Calculated properties

| Formula | Symmetry | Method | Calculated band gap [eV] |
|---|---|---|---|
| Sr3Sc3Sb4 | P2/m | r2SCAN | 0.0 |